Calculated properties

Cu1 La2 Sr1 [#99], using the SrLa2Ag cell parameters / HSE03 / mean density of states in a window of roughly ±0.2 eV centred on EF 1.087 states/eV per atom / average Fermi velocity 2.442 10⁵ m/s